Simulation summary

(0001) surface of β-Si3N4 terminated by F (6.0 nm⁻²) and NH (6.0 nm⁻²), etch step H(g) → H (on the site's own Si), with the surface's N-Si parted (the first reaction of H• near the Si-N back bond (to *NH) of (*N)2(*NH)SiF), 1.50 nm² cell
functional: r2SCAN+rVV10
remark: the saddle may be that of another motion
Si-H distance at the transition state (a bond that the reaction forms): 1.50 Å

tetragonal GeO2, Rh on the Ge site (RhGe), net spin 2 μB at charge +1 and 1 μB at charge 0
functional: r2SCAN
generalized coordinate change ΔQ, charge states +1/0: 0.80 amu^½ Å
maximum atomic displacement between charge states +1 and 0: 0.03 angstrom

gaseous Hf(OMe)4(OH2), name: aquatetramethoxohafnium
functional: binary-encounter-Bethe (BEB) theory on G0W0 levels//ωB97X-D3(BJ)
remark: not checked against measurements
total electron-impact ionization cross section Q_ion(70 eV): 26.7 Å²
total electron-impact ionization cross section Q_ion(100 eV): 26.7 Å²
total electron-impact ionization cross section Q_ion(200 eV): 21.9 Å²
total electron-impact ionization cross section Q_ion(500 eV): 13.2 Å²
total electron-impact ionization cross section Q_ion(1000 eV): 8.12 Å²

Ni(iPr-amd)2 adsorbed on Ni/Si-terminated NiSi(111) precovered with 1.3 N(CH3)2 per nm², 1.54 nm² cell, iPr-amd: N,N'-diisopropylacetamidinate
functional: rev-vdW-DF2
remark: the layer rearranges into a higher form than its reference, and a lower one may exist
net adsorbate charge (Bader partitioning of the electron density): -1.39 e
adsorbate-induced work function change: -0.92 eV
highest unscaled harmonic adsorbate frequency ω_max: 3055 cm^-1

alpha-Al2O3, complex of C on the O site and C on the Al site (CO–CAl), charge 0, spin 1/2, about C1 symmetry, nucleus: O with 4 Al at 1.83 to 2.00 Å, 2.6 Å from the atom with the most spin
functional: r2SCAN on HSE06 geometries
¹⁷O C_Q: 2.24 MHz
local spin population from Voronoi analysis: 0.057 electrons

O vacancy near the interfaces of Hf0.5Zr0.5O2 over SiO2 on Si(001), 1.7 Å into the amorphous Hf0.5Zr0.5O2 from interface 2, the first interface of SiO2 with Hf0.5Zr0.5O2, at a site bonded to 3 Hf, Fermi level at the VBM of Si, against O2 molecules
functional: r2SCAN
remark: one site in one model; not checked against measurements
formation energy (q = +1): 5.65 eV
formation energy (q = 0): 6.03 eV

N2H4(ads) on Ir(211) (1.6 CH3C5H4/nm² preadsorbed), 1.82 nm² cell
functional: r2SCAN+rVV10//rev-vdW-DF2
remark: the same calculation in rev-vdW-DF2 missed its lab check on clean surfaces; the clean surface's cell may differ in width
weakening of adsorption relative to the clean surface (positive if weaker): 0.45 eV

interstitial H in amorphous In-Zn oxide (In:Zn = 5:1), 174-atom sample no. 7, Fermi level at the conduction band minimum, against ½H2
functional: DD-PBE0
remark: a learned potential made the glass; not checked against measurements
most-stable-site formation energy (charge -1, OH plus two adjacent trapped electrons): 0.30 eV